Calculated properties

optB86b-vdW gives 3L-WSe$_2$ in the AbA-BcB-AbA configuration (atomic planes listed from the bottom, A/B/C for anions and a/b/c for cations) (remark: not checked against measurements) a lattice constant (fixed at the lone layer's) of 3.297 Å, an interlayer binding energy (per interface) of 24.75 meV/Å², an electrostatic potential step (vacuum above minus below) of 0.0 mV and an out-of-plane 2D polarization (positive upward) of 0.000 pC/m.